Calculations on hexagonal ordered Ge0.5Si0.5C (No. 187) with GW (G0W0 from PBE) yield a computed E_gap of 1.97 eV.
With PBE, we obtain for orthorhombic Ce4AuPdCu2 (No. 47) (under an applied pressure of 1 GPa) a computed E_gap of 0.00 eV.